Calculations on tetragonal zircon bismuth orthovanadate (I4$_{1}$/amd) with DFT (r2SCAN) yield a bulk modulus B$_{0}$ of 125 GPa. Experimentally, BiVO4 (C2/c) has a bulk modulus of 150 GPa.
With PET-OMat-S (machine-learned potential), we obtain for orthorhombic MnPtNi$_{4}$ (Cmmm) a bulk modulus B$_{0}$ of 164 GPa.
With PET-OMAD-S (machine-learned potential), we obtain for tetragonal Pd$_{5}$PbP (P4/mmm) a bulk modulus B$_{0}$ of 158 GPa.
With PET-OMat-S (machine-learned potential), we obtain for tetragonal ordered Cd$_{0.4}$Zn$_{0.6}$Te (I$\bar{4}$m2) a bulk modulus B$_{0}$ of 39 GPa.
With CHGNet 0.3.0 (machine-learned potential), we obtain for trigonal Cu$_{2}$CoAlO$_{4}$ (P$\bar{3}$m1) a bulk modulus B$_{0}$ of 143 GPa.
Calculations on CaPdGa (P21/c) with MACE-MPA-0 (machine-learned potential) yield a bulk modulus B$_{0}$ of 47 GPa.
Calculations on tetragonal Cs$_{2}$Rb$_{2}$Mg$_{4}$Sb$_{3}$As (I4mm) (same cell size and shape as Cs$_{2}$K$_{2}$Mg$_{4}$Sb$_{3}$As) with hybrid DFT (HSE06) yield a bulk modulus B$_{0}$ of 21 GPa.
With DFT (r2SCAN), we obtain for tetragonal HfZr$_{2}$Cu (P4/mmm) a bulk modulus B$_{0}$ of 111 GPa.
With PET-OMat-S (machine-learned potential), we obtain for Pb2SnZnTe4 (Pm) a bulk modulus B$_{0}$ of 14 GPa.
With Stillinger-Weber (force field), we obtain for trigonal Cd$_{3}$Hg$_{2}$ZnS$_{6}$ (P3m1) a bulk modulus B$_{0}$ of 70 GPa.
With HSE06+D3, we obtain for trigonal IrSeF (P3m1) a bulk modulus B$_{0}$ of 48 GPa.
With r2SCAN+rVV10, we obtain for rhombohedral InBi$_{2}$Se$_{4}$ (R$\bar{3}$m) a bulk modulus B$_{0}$ of 37 GPa.
With MACE-MPA-0 (machine-learned potential), we obtain for hexagonal Mg$_{2}$Ga$_{2}$O$_{5}$ (P6$_{3}$/mmc) a bulk modulus B$_{0}$ of 149 GPa.
Calculations on rhombohedral CdHg$_{2}$Zn$_{2}$Te$_{5}$ (R3m) with Stillinger-Weber (force field) yield a bulk modulus B$_{0}$ of 47 GPa.
Calculations on Tl2O6BrCl (R3m) with DFT (r2SCAN) yield a bulk modulus B$_{0}$ of 23 GPa.
Calculations on tetragonal Cu$_{3}$VS$_{4}$ (I$\bar{4}$2m) with PET-OMAD-S (machine-learned potential) yield a bulk modulus B$_{0}$ of 94 GPa.
Calculations on monoclinic ZrTaSnSe$_{6}$ (Cm) (same cell size and shape as ZrTaSnS$_{6}$) with rVV10 yield a bulk modulus B$_{0}$ of 73 GPa.
With MACE-MPA-0 (machine-learned potential), we obtain for tetragonal Co$_{2}$Pt$_{2}$PdNi (P4mm) a bulk modulus B$_{0}$ of 210 GPa.
With hybrid DFT (HSE06), we obtain for trigonal CsK$_{2}$I$_{3}$ (P$\bar{3}$m1) a bulk modulus B$_{0}$ of 10 GPa.
Calculations on trigonal Co$_{2}$Ga$_{2}$Sn (P$\bar{3}$m1) with HSE12 yield a bulk modulus B$_{0}$ of 154 GPa.
Calculations on monoclinic Ta$_{5}$Al (C2/m) with DFT-PBEsol yield a bulk modulus B$_{0}$ of 190 GPa.
Calculations on Sn5Ge2Si3 (Imm2) with MACE-MPA-0 (machine-learned potential) yield a bulk modulus B$_{0}$ of 55 GPa.
With rVV10, we obtain for monoclinic TaSn$_{2}$S$_{2}$Se$_{4}$ (Cm) a bulk modulus B$_{0}$ of 32 GPa.
With MACE-MPA-0 (machine-learned potential), we obtain for orthorhombic Fe$_{5}$Zn (Cmmm) a bulk modulus B$_{0}$ of 173 GPa.
With MACE-MPA-0 (machine-learned potential), we obtain for orthorhombic Ba$_{3}$CdO$_{4}$ (Cmmm) a bulk modulus B$_{0}$ of 48 GPa.
Calculations on hexagonal LaAgPb (P6$_{3}$mc) with hybrid DFT (HSE06) yield a bulk modulus B$_{0}$ of 61 GPa.
With hybrid DFT (HSE06), we obtain for YCoGe2 (Cmcm) a bulk modulus B$_{0}$ of 117 GPa.
With Stillinger-Weber (force field), we obtain for rhombohedral Hg$_{2}$Zn$_{5}$S$_{5}$Se$_{2}$ (R3m) a bulk modulus B$_{0}$ of 81 GPa.
With PET-OMat-S (machine-learned potential), we obtain for Mo3TaC2N2 (R-3m) a bulk modulus B$_{0}$ of 318 GPa.
With rVV10, we obtain for orthorhombic C$_{8}$H$_{6}$Br$_{2}$N$_{2}$ (Pca2$_{1}$) a bulk modulus B$_{0}$ of 13 GPa.
Calculations on cubic Ni$_{3}$AuO (Pm$\bar{3}$m) with PET-MAD-S 1.6 (machine-learned potential) yield a bulk modulus B$_{0}$ of 208 GPa.
With DFT-PBEsol, we obtain for tetragonal BaMgPH (P4/nmm) a bulk modulus B$_{0}$ of 42 GPa.